formula, space group, method, result
tetragonal PtLa₅Te₄, "I4/mmm, tetragonal", r2SCAN+rVV10, interband contribution to ε_2 at 3 eV 5.3; interband contribution to ε_2 at 5 eV 8.7
orthorhombic Ni₂Sc₂Si, "Immm, orthorhombic", r2SCAN, interband contribution to ε_2 at 0.5 eV 37; interband contribution to ε_2 at 0.75 eV 35; interband contribution to ε_2 at 1 eV 24; interband contribution to ε_2 at 1.25 eV 22; interband contribution to ε_2 at 1.5 eV 23; interband contribution to ε_2 at 2 eV 16